Calculated properties

crystal, symmetry, case, functional, remark, result
Na2CoU2(C2O4)6·4H2O, P-1, -, r2SCAN+U, -, stiffness coefficient c44 19.0 GPa; stiffness coefficient c55 13.4 GPa; stiffness coefficient c66 13.6 GPa; stiffness coefficient c14 0.2 GPa; stiffness coefficient c15 -1.8 GPa; stiffness coefficient c16 -3.6 GPa
Mo2CeTlO8, P-3m1, -, r2SCAN+U, -, splitting between the top valence band and the next same-spin band 2.86 eV; energy distance to the opposite-spin VBM 2.87 eV
SnCdRb2Se4, I-42m, -, r2SCAN+rVV10, -, enthalpy of formation -1.01 eV per atom
CeB2C, R-3m, -, DFT-r2SCAN, -, density of states at the Fermi energy 0.54 per eV per atom
La10S19, P42/n, -, DFT-r2SCAN, -, stiffness coefficient c11 132 GPa; stiffness coefficient c12 45.5 GPa; stiffness coefficient c13 46.4 GPa; stiffness coefficient c33 139 GPa; stiffness coefficient c44 35.1 GPa; stiffness coefficient c66 42.5 GPa
Pu3UTl3Te8, R-3m, -, r2SCAN+rVV10, -, thallium 6s occupation number per atom 1.9; occupied Tl 6s band center relative to the Fermi level -4.95 eV; thallium 6p occupation number per atom 1.0; uranium 6d occupation number per atom 2.4; uranium 5f occupation number per atom 2.9; occupied U 5f band center relative to the Fermi level -0.82 eV
Rb5SbS4Br2, Amm2, 121Sb Mössbauer spectrum, r2SCAN+rVV10, -, "δIS (Sb, rel. to InSb) 2.95 mm/s; Sb Mössbauer quadrupole coupling constant e²qQ -0.75 mm/s; Vzz at the Sb nucleus 1.72 ×10²¹ V/m²; asymmetry parameter η of the Sb EFG tensor 0.46"
Y2Zr, I4/mmm, -, DFT-r2SCAN, -, Y–Zr nearest-neighbor distance 3.36 Å
Sr3CeTi4O12, Pm, -, DFT-HSE06, -, theoretical band gap Eg 0.00 eV
Ce2Rh3Be, R-3m, -, DFT-r2SCAN, -, Ce 5d partial density of states at the Fermi level per eV per Ce atom 0.42; Ce 4f partial density of states at the Fermi level per eV per Ce atom 1.24; Rh 4d partial density of states at the Fermi level per eV per Rh atom 0.17
L11 PdAg, R-3m, -, DFT-r2SCAN, -, "real part of the dielectric constant at a wavelength of 633 nm -6.8; optical dielectric constant (imaginary part, 633 nm) 15"
PtMo2C, P-3m1, -, DFT-r2SCAN, -, average Bader volume per Mo atom 12.4 Å^3; average Bader volume per Pt atom 18.3 Å^3; average Bader volume per C atom 8.6 Å^3
PuTl2RbBr6, P21/c, -, r2SCAN+U, -, volume per atom 38.5 Å³/atom
Y8PtCu2, C2/m, -, DFT-r2SCAN, -, yttrium 4d occupation number per atom 2.1; occupied Y 4d band center relative to the Fermi level -1.42 eV; platinum 5d occupation number per atom 8.9; occupied Pt 5d band center relative to the Fermi level -3.73 eV; copper 3d occupation number per atom 9.6; occupied Cu 3d band center relative to the Fermi level -3.25 eV
VTe2, C2/m, -, r2SCAN+rVV10, "metallic, and in good metals electrons carry most of the heat", B/G 1.90; longitudinal wave velocity 3.07 km s⁻¹; shear wave velocity 1.71 km s⁻¹; mean acoustic wave velocity 1.90 km s⁻¹; Debye characteristic temperature 192 K; κ_min 0.41 W/m·K
Sr2Pd4Zn3Al, P-4m2, -, DFT-r2SCAN, -, Sr 4d partial density of states at the Fermi level per eV per Sr atom 0.47; Pd 4d partial density of states at the Fermi level per eV per Pd atom 0.15; Zn 3d partial density of states at the Fermi level per eV per Zn atom 0.007; Al 3p partial density of states at the Fermi level per eV per Al atom 0.84
Al2CuNb, P4/mmm, -, DFT-r2SCAN, -, enthalpy of formation -0.39 eV per atom
Fe5MnSc2B2, P4/mbm, -, DFT-r2SCAN, -, average Bader volume per Sc atom 9.8 Å^3; average Bader volume per Mn atom 13.3 Å^3; average Bader volume per Fe atom 13.3 Å^3; average Bader volume per B atom 10.1 Å^3
Y6Si2AsSe3, C2/m, -, DFT-r2SCAN, -, Y 4d partial density of states at the Fermi level per eV per Y atom 0.28; Si 3p partial density of states at the Fermi level per eV per Si atom 0.091; As 4s partial density of states at the Fermi level per eV per As atom 0.001; As 4p partial density of states at the Fermi level per eV per As atom 0.048; Se 4p partial density of states at the Fermi level per eV per Se atom 0.041
GaNiDy3Se7, P63, -, DFT-HSE06, 4f levels left out, theoretical band gap Eg 2.22 eV
C8H8Cl2CuNO2, P-1, -, r2SCAN+rVV10, -, average Bader volume per N atom 12.9 Å^3; average Bader volume per H atom 4.7 Å^3; average Bader volume per Cu atom 12.3 Å^3; average Bader volume per C atom 9.3 Å^3; average Bader volume per O atom 16.9 Å^3; average Bader volume per Cl atom 31.1 Å^3
In2SbAs, P-4m2, -, r2SCAN+rVV10, -, absorptive part of the interband relative permittivity at 0.5 eV 2.9; absorptive part of the interband relative permittivity at 0.75 eV 2.9; absorptive part of the interband relative permittivity at 1 eV 3.0; absorptive part of the interband relative permittivity at 1.25 eV 3.4; absorptive part of the interband relative permittivity at 1.5 eV 4.7; absorptive part of the interband relative permittivity at 2 eV 10
Rb2N2Se, C2/c, -, r2SCAN+rVV10 shifted to the HSE06 gap, -, theoretical absorption onset relative to the band gap 0.18 eV; direct optical absorption onset E_onset at 10 μm⁻¹ 2.75 eV; absorption coefficient at 589 nm from direct transitions 0.00 per μm; ideal solar conversion efficiency of a 0.5 micron thick PV cell without phonon-assisted absorption 8.2 %
TlIn2AcI6, R3, -, r2SCAN+rVV10, -, actinium 6d occupation number per atom 1.8; actinium 5f occupation number per atom 0.4; normalized first moment of the occupied Ac 5f projected density of states about the VBM -1.88 eV; iodine 5p occupation number per atom 5.2; normalized first moment of the occupied I 5p projected density of states about the VBM -2.09 eV
In4PdIrBa2, Amm2, -, DFT-r2SCAN, -, density of states at the Fermi energy 0.46 per eV per atom
Hf2ZrZnN, Cmcm, -, DFT-r2SCAN, -, average Bader charge of Hf 1.23 e; average Bader charge of Zr 1.19 e; average Bader charge of Zn -1.64 e; average Bader charge of N -2.01 e
SnGa2In2, C2/m, -, DFT-r2SCAN, -, volume per atom 24.2 Å³/atom
Ba2Pd3Si5, Ibam, -, DFT-r2SCAN, -, "resistivity × MFP, worst axis 28.4 ×10⁻¹⁶ Ω m²"
Cu2AsPO7, Cm, -, DFT-r2SCAN, -, stiffness coefficient c11 97.7 GPa; stiffness coefficient c12 46.0 GPa; stiffness coefficient c13 73.7 GPa; stiffness coefficient c22 252 GPa; stiffness coefficient c23 128 GPa; stiffness coefficient c33 215 GPa
CuTiSi, P-62m, -, DFT-r2SCAN, -, largest spin magnetic moment in an atom-centered sphere 0.60 μB
Sr2P2S6, P21/c, -, DFT-r2SCAN, -, elastic shear modulus 16.7 GPa; E-modulus 42.8 GPa; Poisson's ratio (μ) 0.28; crystal density 2.94 g cm⁻³; B 31.7 GPa; universal anisotropy index (5G_V/GR + KV/KR − 6) 0.54
UMn2Sr3O9, P-3m1, -, r2SCAN+U, -, theoretical band gap in the presence of spin-orbit coupling 0.00 eV